DFT (PBEsol) predicts that Pd2PtCo2Si5 in P4mm, tetragonal has an energy of formation of -0.39 eV per atom.
MACE-MPA-0 (machine-learned potential) predicts that Mn2VSi in Fm-3m, cubic has an energy of formation of -0.55 eV per atom.
SevenNet-0 (machine-learned potential) predicts that SnHfO4 in Pmn2_1, orthorhombic has an energy of formation of -2.63 eV per atom.
DFT (PBEsol) predicts that SnHf3O8 in Pm-3m, cubic has an energy of formation of -3.04 eV per atom.
PET-OMat-S (machine-learned potential) predicts that antiperovskite AlSc3C has an energy of formation of -0.62 eV per atom.
DFT (PBEsol) gives GaCu2InO4 in C2/m an energy of formation of -1.27 eV per atom.
r2SCAN meta-GGA predicts that ordered Ga0.5Sc0.5N in Cm, monoclinic (remark: doubtful: it includes the strain energy of another functional's geometry) has an energy of formation of -1.19 eV per atom.
LAK gives ordered Sn0.25Ge0.75S in Pm, monoclinic (remark: doubtful: it includes the strain energy of another functional's geometry) an energy of formation of -0.29 eV per atom.
DFT (PBEsol) gives Zr2MgPbO6 in P4/mmm, tetragonal an energy of formation of -2.55 eV per atom.
DFT (PBE) gives CrMgAs in Pnma, orthorhombic an energy of formation of -0.24 eV per atom.
SevenNet-0 (machine-learned potential) predicts that Co4GeAs in P-6m2, hexagonal has an energy of formation of -0.10 eV per atom.
PBE+D3(BJ) predicts that AsP2 in P2_1/m, monoclinic has an energy of formation of 0.15 eV per atom.
DFT-LDA gives FeAlO3 in R3c, rhombohedral (remark: not the ground state; doubtful: it includes the strain energy of another functional's geometry) an energy of formation of -2.33 eV per atom.
MACE-MPA-0 (machine-learned potential) predicts that Pt3Pd3Si2 in Pmmm, orthorhombic has an energy of formation of -0.38 eV per atom.
r2SCAN meta-GGA gives InHgO in P4/mmm an energy of formation of -0.14 eV per atom.
DFT (PBEsol) predicts that BaTaSe2 in P-6m2, hexagonal has an energy of formation of -0.72 eV per atom.
DFT (PBE) gives Ni2CoHfSi4 in Pm, monoclinic an energy of formation of -0.45 eV per atom.
MACE-MPA-0 (machine-learned potential) gives cubic perovskite barium bismuthate (started as Pm-3m) an energy of formation of -1.96 eV per atom.
vdW-DF-cx gives Ba2OI2 in Ibam an energy of formation of -2.68 eV per atom.
DFT (PBEsol) gives FeY2CaO6 in R-3, rhombohedral an energy of formation of -2.78 eV per atom.
DFT (PBEsol) predicts that Nb2Ti3HfN6 in P4/mmm, tetragonal has an energy of formation of -1.65 eV per atom.
PET-MAD-S 1.6 (machine-learned potential) gives MgAg2Sc in Fm-3m, cubic an energy of formation of -0.26 eV per atom.
PET-MAD-S 1.6 (machine-learned potential) gives Pb4SSeTe2 in Pmm2, orthorhombic an energy of formation of -0.58 eV per atom.
DFT (PBEsol) predicts that Al5C3N in P6_3mc, hexagonal has an energy of formation of -0.38 eV per atom.